MoRu7Co2 in Cm, neutral Ru vacancy (site 7 of 7), 30-atom cell, from the pure elements by PBEsol → formation enthalpy 2.51 eV
Au₄Ag₂Cd₃ in #12 by PET-OMAD-S (machine-learned potential) → Debye temperature (elastic) 175.5 K
In2Al2BAs2P3 in Cm by PET-OMat-S+D3(BJ) (machine-learned potential) → average volume per atom 20.9 Å³ per atom
(100)-oriented K₄H₃F surface in #139, 11.0 Å film by r2SCAN → EA 0.38 eV
La₂AgGa₂ in #127 by PET-OMAD-S (machine-learned potential) (remark: without LO-TO splitting) → highest Γ-point phonon frequency 169 cm-1
TiNi6Ge6 in P6/mmm, (10-11) surface, 3.8 Å film by r2SCAN → electron work function 4.72 eV
InGa₃Al₄Se₈ in #156, Fe substitutional on Ga (site 3 of 3), 1 in 9 by r2SCAN+D3(BJ) → net spin magnetic moment per cell 3 μ_B, maximum site-projected spin moment 3.067 μ_B
CdIn2O4 in I41/amd, Ag substituting for In, 1 in 8 by r2SCAN-L → net spin magnetic moment per cell 2 μ_B, maximum site-projected spin moment 0.662 μ_B